{"formula": "monoclinic Ga2Te3", "sg": "Cc, #9", "case": "carriers: holes, level: amset, length: 16, thickness: 5, oxide: 1, gates: 2, supply: 0.7, off: -8", "xc": "DEVSIM, from AMSET on r2SCAN's bands", "on-current of the p-type transistor [μA/μm]": 1101}